Calculated properties

Task: estimate the r2SCAN+rVV10 result for NdFeTe3 (Cmcm).
Answer: mean atomic volume 27 Å^3/atom